{"formula": "monoclinic HfO₂", "sg": "No. 14", "case": "Si_{Hf}–Zr_{Hf} pair, charge 0, C1 symmetry, atom: the defect's Si, with 4 O as neighbours", "xc": "r²SCAN", "remark": "the structure may be metastable in r2SCAN", "on-site force constant along the stiffest axis (all other atoms fixed) [eV/Å²]": 39.9, "on-site IFC (intermediate axis, other atoms fixed) [eV/Å²]": 37.0, "minimum principal value of the onsite force-constant tensor Φii (all other atoms clamped) [eV/Å²]": 25.6}
{"formula": "Si(100) (2×1) reconstructed surface with every dimer atom capped by one H", "case": "reaction Si-H* + MoO2Cl2 → Si-MoO2Cl* + HCl (with one of its O inserted into a bond of the surface), 1.18 nm² supercell", "xc": "optB88-vdW//r2SCAN+rVV10", "remark": "r2SCAN+rVV10 missed its lab check on barriers; a spin crossing wasn't calculated; a structure isn't fully relaxed; other bonds change too; the saddle may be that of another motion", "transition-state energy referenced to the reactants at infinite separation [eV]": 0.57, "largest local barrier along the path, from an on-path minimum [eV]": 1.21}